Simulation summary

1. tungsten molybdenum silicide (W3MoSi8) (#12), -1.5% (001) biaxial strain: PBEsol longest center-to-vertex distance in the Mo coordination polyhedron 2.606 Å, ε⊥ (normal to the (001) plane) 0.572 %
2. NbWS2Se2 (P-6m2), +3% uniaxial strain along [0001]: PBE+D3(BJ) average transverse strain -0.123 %